Simulation summary

* TlLiK2F6 (space group Fm-3m): DFT (r2SCAN) density 4.61 g/cm³, energy above competing phases 25 meV/atom, cohesive energy 3.75 eV/atom